First-principles data

Q: What does r2SCAN ΔSCF on r2SCAN+rVV10 geometries give for a surface O atom (bonded to Si, and to Hf of the adsorbate; level with the adsorbate-free surface's top heavy atom; one of 2 alike) beside the adsorbed product of the step O-H* + O-Hf(NEtMe)3* → (O)2Hf(NEtMe)2* + HNEtMe (earlier: Hf(NEtMe)4 binds at O-H and loses NEtMe as HNEtMe) on hydroxylated α-cristobalite SiO2(101) (single silanols, 4.9 OH/nm²) (adsorption density 0.61 nm⁻²) (remark: its lab check passed, but had no case like this; the product may have lower forms)?
A: The EB(O 1s) (adsorbate-free surface E_vac = 0, calibrated to one experimental line) is 536.96 eV, the EB(O 1s) − EB(substrate O 1s) is -1.01 eV, the initial-state O 1s chemical shift referenced to the substrate signal is -0.40 eV and the final-state component of the O 1s CLS (referenced to the substrate line) is -0.61 eV.